{"compound": "Co2PtNi8", "space_group": "C2/m", "system": "(001) surface, 10.7 Å film", "method": "HISS", "remark": "doubtful: it includes the strain energy of another functional's geometry", "E_surf [J m-2]": 1.37}
{"compound": "PdNiP", "space_group": "P4/nmm", "system": "(100) surface, 3.6 Å film", "method": "PBEsol", "E_surf [J m-2]": 1.33}